* Y2HfRh2 (space group P4/mbm), (100) surface, 6.9 Å film: DFT (r2SCAN) electronic density of states near the Fermi level (within about 0.2 eV) 1.019 states/eV per atom
* UZrS2Se2 (space group Pmn21): DFT-PBEsol average bond length from Zr to its 9 closest atoms 2.794 Å
* dibarium trisilicate (Ba2Si3O8) (space group P21/c), (001) surface, d_slab = 13.9 Å: DFT (LDA) conduction band minimum below the vacuum level 2.35 eV
* AlGa3N2P2 (space group R3m): DFT (r2SCAN) unit cell dimension a 3.519 Å, c 34.84 Å, crystal density 4.348 g/cm^3, average nearest-neighbor distance 2.049 Å, minimum interatomic distance 1.884 Å
* ScCs2Cl5 (space group P4/mmm), Hf replacing Sc (Hf_{Sc}), 1 in every 4 substituted: ωB97X computed energy gap between occupied and unoccupied states 5.224 eV, total spin magnetic moment of the cell 1 Bohr magnetons, highest spin moment of any atom 0.690 Bohr magnetons
* kaliochalcite (KH3Cu2S2O10), neutral O-site vacancy (V_{O}) (site 3 of 4), cell size N_atoms = 36: DFT-PBEsol computed maximum gap around the Fermi energy 3.098 eV, computed energy gap between occupied and unoccupied states 0.391 eV
* Ti2Si3C5 (space group Imm2), neutral Si antisite on the Ti site (Si_{Ti}), 50-atom simulation cell, with respect to the elemental phases: DFT (r2SCAN) formation energy E_f 0.21 eV
* Cu5Pd6V (space group Cmmm): r2SCAN+SOC (remark: doubtful: it includes the strain energy of another functional's geometry) enthalpy of formation -0.17 eV/atom